DFT results

compound	space group	system	theory	phonon frequency at 50% of cumulative κ_lat (grain size 100 nm) [cm⁻¹]	phonon frequency at 90% of cumulative κ_lat (grain size 100 nm) [cm⁻¹]
AlGaBaSe4	#125	calculated at 600 K	r²SCAN+rVV10	50	144
cobalt metastannate	#148	calculated at 600 K	r²SCAN+U	85	223
CaMg2As2	P-3m1	at 600 K	DFT-r2SCAN	91	149
Zr3SnO8	P-43m	at 300 K	DFT-r2SCAN	123	313
γ-erbium pyrosilicate	-	calculated at 300 K	DFT-r2SCAN	75	236
ZrHfSi2O8	#119	calculated at 300 K	DFT-r2SCAN	110	330
CuTeSeCl	#14	calculated at 300 K	r²SCAN+rVV10	29	68
Nb2Mg3O8	#64	calculated at 600 K	DFT-r2SCAN	85	249